DFT results

According to SevenNet-l3i5 (machine-learned potential), RuNiCo6Rh4 (space group #2) has a B0 of 233 GPa. At the EAM (force field) level, Co2NiAl5 (space group R-3m) shows a B0 of 75 GPa.